Computed values

Compound & Space group & System & Theory & Remark & Result \\
\hline
ScAl2N3 & #156 & -1% biaxial strain in the (0001) plane & PBE0 & - & computed min. direct gap 5.073 eV \\
AgCuAu & #107 & - & MS2 & doubtful: it includes the strain energy of another functional's geometry & formation energy per atom 0.00 eV per atom \\